Calculations on La on Hf's site next to Nb on Hf's site in monoclinic HfO2 [P21/c] (charge -1, spin 1/2, about C1 symmetry, nucleus: O with 1 Hf at 2.01 Å, 1 Nb at 2.02 Å and 1 La at 2.39 Å, 2.02 Å from the atom with the most spin) with r2SCAN on HSE06 geometries (remark: in a test radical the isotropic part was over 25% off the all-electron value) yield an isotropic ¹⁷O HFCC of -0.64 MHz and a ¹⁷O anisotropic hfi parameter (A∥ − a)/2 of -4.56 MHz.
Calculations on an Os_N center in orthorhombic MoN (molybdenum mononitride) [Pnma, orthorhombic] with r2SCAN (remark: not checked against measurements; the perfect host can distort, which makes this less sure) yield a heat of solution of osmium (references: bulk Os, N2) of 8.14 eV.
With HSE06 on r2SCAN+rVV10 geometries, we obtain for Ge-doped tetragonal Hf0.75Zr0.25O2 (P42/nmc) with 6.25% of the cation sites substituted (fully relaxed Hf23Zr7Ge2O64 supercell, one special quasi-random structure) (remark: the same calculation in r2SCAN+rVV10 missed its lab check) an energy relative to the polar orthorhombic Pca2_1 phase of 8.0 meV per formula unit.
With r2SCAN on PBEsol geometries, we obtain for randomly placed Hf atoms on Ir sites in cubic Ir (iridium) [Fm-3m, cubic] (c = 2.9/100 per lattice site) a DOS at EF of 0.83 states/(eV atom).
With B3LYP-D4/C-PCM, we obtain for F⁻/NH4⁺ attack on the Si–O bond of Si(NH2)(OH)2–OSiH3 (SiON cluster model) in water (3 extra explicit H2O, [preassociated etchant] = 1 M, associative mechanism) (remark: this method missed its lab check) a Gibbs free energy rise ΔG (25 °C, between the two barrier-defining points of ωB97M-V) of 67.4 kJ/mol.
Calculations on SiHI2 adsorbed on the silicon-terminated (112) face of tetragonal MoSi2 already covered with 14.5 fluorine atoms per square nanometer (periodic surface cell of 1.24 square nanometres) with optB88-vdW//rev-vdW-DF2 (remark: the same calculation in rev-vdW-DF2 missed its lab check on clean surfaces; the surface itself rearranges; the layer rearranges into a higher form than its reference, and a lower one may exist; an adsorbed state may be short-lived; the layer has a lower arrangement that the search missed; may include a further rebuilding of the surface) yield a formation energy taking HI(g), SiH4(g) and H2(g) as reference states of -1.82 eV and a change in adsorbate binding energy from the clean surface (positive = weakened, negative = strengthened) of 0.95 eV.
Calculations on Cd on Zn's site at the perfect screw dislocation in cubic ZnTe (zinc telluride) [F-43m, cubic] (Burgers vector 1/2⟨110⟩, line along ⟨110⟩, lowest-energy core found, one defect per 17.3 Å of dislocation line) with r2SCAN (remark: this method missed its lab check in Si) yield a dislocation binding energy of the defect with charge 0, positive if attractive of 0.21 eV.
With r2SCAN+rVV10, we obtain for sphalerite-type Al0.67Sc0.33N with 2.08% Hf occupancy of the cation sites and 2.08% C occupancy of the anion sites (fully relaxed Al31Sc16HfCN47 supercell, one special quasi-random structure) a mean Bader net atomic charge on aluminum of 2.48 e, a mean Bader net atomic charge on scandium of 1.87 e, a mean Bader net atomic charge on hafnium of 2.14 e, a mean Bader net atomic charge on nitrogen of -2.26 e and a mean Bader net atomic charge on carbon of -2.65 e.
Calculations on Si–Ge bond cleavage in Si(OH)3-Ge(SiH3)3 (a cluster model of SiGe) by HF2⁻ in aqueous solution (with 3 extra explicit water molecules and 1 M etchant, via an associative route) with ωB97M-V/SMD//B3LYP-D4 (remark: this method missed its lab check) yield a reactant complex (RC) electronic energy relative to infinitely separated reactants of -59.2 kJ/mol, an E_elec rel. to isolated reactants (TS1, Si-F formation/H transfer) of -22.0 kJ/mol, an electronic energy of intermediate 1 (adduct) referenced to the infinitely separated reactants of -50.0 kJ/mol, an Eel(TS2, Si–Ge cleavage) − Eel(separated reactants) of -45.4 kJ/mol, a ΔE_elec of INT2 (bond broken, new group on the center) vs. separated reactants of -83.3 kJ/mol and a ΔEel of the H-transfer transition state TS3 vs. separated reactants of -43.9 kJ/mol.
Calculations on SiH2Cl adsorbed on Ru/Si-terminated CsCl-type RuSi(110) precovered with 14.4 Si per nm² (periodic surface cell of 0.97 square nanometres) with optB88-vdW//rev-vdW-DF2 (remark: the same calculation in rev-vdW-DF2 missed its lab check on clean surfaces; the surface itself rearranges) yield a formation energy taking SiH4(g), HCl(g) and H2(g) as reference states of -1.41 eV and a change in adsorbate binding energy from the clean surface (positive = weakened, negative = strengthened) of 0.73 eV.
With r2SCAN, we obtain for cubic Rh (elemental rhodium) [Fm-3m, cubic] (uniaxial strain εzz, z ⊥ (110), εxx = εyy = εxy = 0) (remark: run without spin, though a magnetic state lies lower at the highest stress; past the first instability in r2SCAN) an E_strain at tensile strain ε = 48% of 1288.6 meV per atom, an E_strain at tensile strain ε = 51% of 1381.4 meV per atom, an E_strain at tensile strain ε = 54% of 1473.6 meV per atom and an E_strain at tensile strain ε = 57% of 1564.9 meV per atom.
Calculations on the first transition state in the aqueous cleavage of the Ge-O bond of Ge(OH)3-OSiH3 (a cluster model of SiGe's oxide) by OH⁻ (6 further explicit waters, etchant at 1 mol/L, associative path; at this point: Ge-O forms) with ωB97M-V/SMD//B3LYP-D4 yield a Wiberg bond order (WBO) of the germanium–oxygen bond to the leaving group of 0.66, an intrinsic atomic orbital partial charge on the central germanium atom of 1.72 e, an IAO charge q(O) of the leaving atom of -1.00 e and a forming-bond Ge–O Wiberg index of 0.21.
With HSE06, we obtain for Si_Al-Ga_Al in α-aluminum(III) oxide [R-3c, rhombohedral] (charge 0, spin 1/2, about C3 symmetry, nucleus: O with 4 Al at 1.82 to 2.02 Å, 4.17 Å from the atom with the most spin, mean of 3 alike) (remark: this charge is never the stable one) an isotropic ¹⁷O HFCC of -8.96 MHz, a ¹⁷O anisotropic hfi parameter (A∥ − a)/2 of -0.68 MHz, a Voronoi spin population of the atom of 0.005 electrons, a local s-channel spin population (PAW-sphere projection) of 0.001 electrons and an atomic p spin population ρp (PAW sphere) of 0.003 electrons.
Calculations on a Si atom (bonded to 3 N at 1.75 to 1.85 Å and 2 Si at 2.28 to 2.47 Å; 1.3 Å from the defect's centre; 4.7 Å into the amorphous Si3N4 from the interface at the N face (000-1) of GaN) at an N vacancy (charge -1; 5.3 Å into the amorphous Si3N4 from the interface at the N face (000-1) of GaN) in a stack of Si3N4/GaN (polar faces) with PBEsol ΔSCF on HSE06 geometries (remark: atoms' shifts narrowly missed their lab check; one small model of the interface; the frozen core made Si's shifts 12% too large in test molecules) yield a defect-induced shift in the Si 2p binding energy of the same atom of -1.53 eV, a Si 2p initial-state shift referenced to the same atom without the defect of -1.10 eV and a final-state relaxation contribution to the Si 2p BE shift vs. the same atom with no defect of -0.43 eV.
With rev-vdW-DF2, we obtain for SiH3 adsorbed on Si-terminated Mo3Si(110) precovered with 7.4 Br per nm² (periodic surface cell of 1.35 square nanometres) (remark: this method missed its lab check on clean surfaces; the layer rearranges into a higher form than its reference, and a lower one may exist; an adsorbed state may be short-lived) a formation energy with SiH4(g) and H2(g) as reference states of 0.29 eV and a change in adsorbate binding energy from the clean surface (positive = weakened, negative = strengthened) of 1.47 eV.
Calculations on the reaction NiCp(NO)* → Ni(cyclo[CCHCHCHCH])(NO)* + H* on Ni/Si-terminated NiSi(111) precovered with 2.6 Si per nm² (1.16 nm² cell) with harmonic transition-state theory on rev-vdW-DF2 (remark: this method missed its lab check on clean surfaces' barriers; an adsorbed state may be short-lived; may be too fast, as any rise to the separated fragments isn't counted) yield a log₁₀ of the forward rate constant kf (s⁻¹) at 200 °C of 0.4, a log₁₀ of the forward rate constant kf (s⁻¹) at 300 °C of 2.6 and a log₁₀ of the forward rate constant kf (s⁻¹) at 400 °C of 4.1.
Calculations on the cleavage of adsorbed SiN(C(CH3)(NCH3))(CH3) into surface-bound N,N'-dimethylacetamidinate and Si* on the (0001) face of cobalt (Me-amd: N,N'-dimethylacetamidinate) with rev-vdW-DF2 yield a breaking N-Si bond distance at the TS of 2.63 Å, a ν_imag of the transition state (magnitude, slab frozen) of 107 cm-1, a net atomic Bader charges summed over the adsorbate in the transition state of -0.07 e and a ZPE(TS) − ZPE(reactant state) of -0.05 eV.
Calculations on an N atom (in C8H24N4Zr; bonded to 2 C and Zr, and to Si of the surface; one of 2 alike) of reacted Zr(NMe2)4 (split into C4H12F2N2Zr (with F2 from the slab, with no bond to the surface) and 2 × C2H6N (on Si)) on Si(100)-(2×1) with two F atoms per dimer, one at each end (surface coverage 0.85 nm⁻²) with r2SCAN+rVV10 (remark: other products may be lower) yield a length of the N–C bond of 1.48 Å, a length of the N–Zr bond of 2.72 Å, an interatomic distance of the N-Si bond (adsorbate to substrate) of 1.78 Å and a height z (z = 0 at the top heavy atom of the adsorbate-free surface) of 0.2 Å.
With r2SCAN+rVV10 on rescaled r2SCAN geometries, we obtain for a Cl_i center in cubic Au (gold) [Fm-3m, cubic] (lowest-energy site, Cl referenced to HCl with H2 as by-product) (remark: not checked against measurements; the small cell strains the interstitial, raising its energy) an energy of solution ΔE_sol (ZPE not included) of 3.95 eV and a solution energy E_sol with r²SCAN ZPE of 3.95 eV.
With r2SCAN, we obtain for cubic CdTe (cadmium(II) telluride) [F-43m, cubic] ([221] tensile deformation with full transverse and shear relaxation) a d_min(Cd–Te) at peak stress (neighbor pairs of the unstrained lattice) of 2.82 Å and a d_max(Cd–Te) at peak stress over pairs that are neighbors at zero strain of 3.10 Å.
With HSE06, we obtain for a K_i center in quartz (silicon(IV) oxide) [P3221, trigonal] (charge 0, spin 1/2, about C1 symmetry, nucleus: O with 2 Si at 1.60 to 1.61 Å, 3.59 Å from the atom with the most spin, mean of 2 alike) (remark: this charge is never the stable one) an atomic p spin population ρp (PAW sphere) of 0.004 electrons.
Calculations on the breakup of surface-bound CH4 into an adsorbed CH3 fragment and one hydrogen adatom on the scandium/silicon-terminated (010) face of ScSi (c the shortest axis, b the longest) with RPBE//rev-vdW-DF2 (remark: not checked against measurements) yield a reaction energy at infinite separation of the adsorbed species of 0.13 eV.
With r2SCAN+rVV10, we obtain for the reaction HF(g) → HF(surface, split or whole) on Ge(100)-(2×1) slab with one H per dimer atom, after 0.8 HF molecules per nm² are adsorbed (in-plane supercell area: 1.28 nm2) (remark: this method missed its lab check on metals; a rebuilt layer, which a real surface needn't reach) a coverage-averaged reaction energy, 0 → this coverage of -0.39 eV.
Calculations on the transition state of the gas-phase protolysis BH(CH3)2 + H2 → BH2CH3 + CH4 (singlet path) with ωB97X-D3(BJ) yield a modulus of the imaginary frequency ω‡ of 1131 cm-1, a d(B–H) of the additional bond between the reactants of 1.26 Å, a Mayer bond order of the extra boron–hydrogen bond connecting the two reactant fragments of 0.33 and a Hirshfeld group charge Q of the atoms originating from the first reactant of -0.11 e.
With transition-state theory on PBEsol, we obtain for a single Mg adatom at an A step (with a square microfacet) of Pt(111) (remark: the same calculation in r2SCAN+rVV10 missed its lab check on barriers; only a scale, as the barrier is under 3 kT) an on-terrace surface-diffusion hopping rate per path at 250 °C of 2e+11 s⁻¹ and an on-terrace surface-diffusion hopping rate per path at 400 °C of 3.8e+11 s⁻¹.
Calculations on rutile TiO2 codoped with 1 Zn_Ti and 2 Ta_Ti per 16 f.u. (most stable configuration found, cell and ions fully relaxed, Cm symmetry, ideal rutile axes (a ≤ b)) with PBEsol on r2SCAN+rVV10 geometries (remark: this method missed its lab check; the rutile cell can't hold a distortion that may lower it) yield a high-frequency dielectric constant along a of 6.92, a clamped-ion permittivity along the b axis of 6.92 and an ε∞ along c of 8.10.
Calculations on a Si_P center in zinc-blende indium monophosphide (charge 0, spin 1/2, about Cs symmetry, nucleus: In with 1 Si at 2.55 Å and 3 P at 2.57 Å, 2.55 Å from the atom with the most spin) with r2SCAN on HSE06 geometries (remark: sensitive to the k-mesh; rough, as it's sensitive to the k-mesh; the isotropic part lacks core polarization; in a test radical the isotropic part was over 25% off the all-electron value) yield an A_iso(¹¹⁵In) of -55.5 MHz and a ¹¹⁵In anisotropic HF coupling A_aniso (A∥ = A_iso + 2A_aniso) of -1.71 MHz.
With r2SCAN ΔSCF, we obtain for a Ga atom (neighbours O at 1.86, 1.93, 1.95 and 2.04 Å; H at 1.64 Å; nearest metal Ga at 3.09 Å; 1.64 Å from the defect) at an O vacancy holding one H (charge -1; as H on metal; the missing O was bonded to 3 Ga; nearest metals Ga at 2.0 Å, Ga at 2.0 Å, Ga at 2.6 Å, Ga at 2.7 Å and Ga at 3.0 Å) in Ga2O3 (amorphous) (remark: not checked against measurements; a learned potential made the glass; metals trap two of the electrons; without the cell's charged background, about 0.2 eV higher per unit of positive charge) a XPS chemical shift ΔEb of the Ga 2p level relative to its mean in the defect-free film of -0.41 eV.
With r2SCAN, we obtain for diffusion of interstitial helium in orthorhombic TiSi (titanium monosilicide) [Pnma, orthorhombic] (highest TS for [010] diffusion, He coordination: 2 Ti + 2 Si) a Bader charge on He of -0.16 e and a helium atomic volume V from Bader partitioning of 4.1 Å³.
With optB88-vdW//rev-vdW-DF2, we obtain for the decomposition TiCl* ⟶ Ti* + Cl* over Si/Ti-terminated Ti5Si3(0001) (remark: this method puts whole depositions too far uphill; the program warned about an electronic state) a reaction energy at infinite separation of the adsorbed species of -0.36 eV.
Calculations on the dissociation of SiH2N(C(CH3)(NCH3))(CH3)* into SiHN(C(CH3)(NCH3))(CH3)* and H* on Co/Si-terminated CoSi2(110) with optB88-vdW//rev-vdW-DF2 (remark: the same calculation in rev-vdW-DF2 missed its lab check) yield a reaction barrier measured from the adsorbed reactant of 0.18 eV.
With r2SCAN, we obtain for Be at the Cu(111)/TiN(111) coincidence interface with N-terminated TiN (most favourable interstitial site, a single solute atom per 0.66 nm², 4:3 in-plane cell ratio, misoriented by 30°, TiN strained -2.4%/-2.4%) (remark: not checked against measurements; an idealized interface, with no sites tried inside the TiN) an E_seg vs. substitutional solute in bulk Cu (E_seg < 0: segregation favored) of -0.12 eV.